Calculated properties

Calculations on interstitial fluorine just below the iridium (111) surface (F coverage 10.3 atoms/nm² (6 per cell), most weakly bound atom at its most stable site 2.15–4.3 Å below the surface, the rest staying adsorbed) with r²SCAN+rVV10 on rescaled rev-vdW-DF2 geometries (remark: the same calculation in rev-vdW-DF2 missed its lab check on pure metals) yield an energy relative to the F adatom of 6.22 eV.